1. Hf2Ru6B in Fm-3m, Ga substituting for B, 1 in 4: HSE06 hybrid DFT D(E) averaged from about 0.4 eV below to about 0.4 eV above E_F 0.654 states/eV per atom
2. AuCu5Sn3Bi3 in P3m1, no. 156, Ni_Cu (site 1 of 5), substitution level 1/15: r²SCAN+rVV10 D(E) averaged from about 0.4 eV below to about 0.4 eV above E_F 0.388 states/eV per atom
3. ZrNiCuAl in P-6m2, no. 187: WC D(E) averaged from about 0.4 eV below to about 0.4 eV above E_F 0.576 states/eV per atom
4. Sr6IrRh in Amm2, no. 38: mTASK D(E) averaged from about 0.4 eV below to about 0.4 eV above E_F 0.527 states/eV per atom